Simulation summary

compound	system	theory	l_av(Zr), domain interior [Å]	average zirconium bond length at the domain wall [Å]	mean zirconium bond length at the transition state of the moving domain wall [Å]
180° wall with an (100) wall plane in the polar o-phase (Pca2_1) of ZrO2	tetragonal distortion pattern preserved, polar layers aligned, strain perpendicular to the polar axis of 0% along a and +3% along b	r2SCAN+rVV10	2.175	2.172	2.186